Compound  Symmetry  Case  Method  Remark  Highest optical phonon frequency at Γ [cm-1]
GeSSe  P3m1  fixed HfSSe cell  rVV10  without LO-TO splitting  318